* La2Ag3ZnSn4 (P-4m2): DFT-r2SCAN energy of formation -0.46 eV/atom
* Ru2AlSn (P4/mmm): DFT-r2SCAN volume 14.8 Å³/atom
* Nb3AlB4 (Pmmm): DFT-r2SCAN states at the Fermi level 0.51 per eV per atom
* Li2CaHfSe4 (P2/m): DFT-r2SCAN nearest neighbours (Hf–Se) 2.66 Å, nearest neighbours (Li–Se) 2.72 Å, nearest neighbours (Ca–Se) 2.87 Å
* Mn6CoRu5 (Immm): DFT-r2SCAN energy of formation -0.10 eV/atom
* ZrTiIn2 (P4/mmm): DFT-r2SCAN plasma frequency 3.18 eV, rms Fermi velocity 3.61 ×10⁵ m/s, resistivity times mean free path 19.4 ×10⁻¹⁶ Ω m², lowest plasma frequency 3.15 eV, highest plasma frequency 3.19 eV, resistivity times mean free path along best axis 18.9 ×10⁻¹⁶ Ω m²
* KLiCN2 (P2/c): DFT-r2SCAN mean electron mass 0.95 m_e
* orthorhombic VPO4 (Cmcm): r2SCAN+U elastic constant (C11) 326 GPa, elastic constant (C12) 94.4 GPa, elastic constant (C13) 103 GPa, elastic constant (C22) 178 GPa, elastic constant (C23) 52.9 GPa, elastic constant (C33) 156 GPa
* Hf4ZnC2N (R-3m): DFT-r2SCAN volume 13.9 Å³/atom
* C12H9CdCl2N3 (P-1): r2SCAN+rVV10 mean Bader charge (Cd) 1.22 e, mean Bader charge (C) 0.24 e, mean Bader charge (N) -1.32 e, mean Bader charge (H) 0.13 e, mean Bader charge (Cl) -0.67 e
* Ru2PdAl3 (P4/mmm): DFT-r2SCAN field gradient Vzz (Ru) 2.33 ×10²¹ V/m², field gradient's asymmetry (Ru) 0.00, quadrupole coupling size (Ru) 25.9 MHz, highest NQR line (Ru) 7.77 MHz, field gradient Vzz (Pd) -7.26 ×10²¹ V/m², field gradient's asymmetry (Pd) 0.00
* Gd2SCl4 (C2/c): DFT-HSE06 calculated band gap 4.67 eV